Computed values

Formula & Space group & Theory & ΔE$_{f}$ [eV atom⁻¹] \\
\hline
PbMn4SeTe4 & R3m & MACE-MPA-0 (machine-learned potential) & -0.2 \\